First-principles data

Task: estimate the GGA-PBE result for Al at the Sn position (Al_Sn) in cubic Nb4Co4Sn3Pb (P-43m, #215) (substitution level 1/6) (remark: doubtful: it includes the strain energy of another functional's geometry).
Answer: substitution energy 0.2 eV

Task: estimate the GGA-PBEsol result for S at the C position (S_C) in trigonal HfZr2CN2 (P-3m1, #164) (substitution level 1/4).
Answer: substitution energy 0.1 eV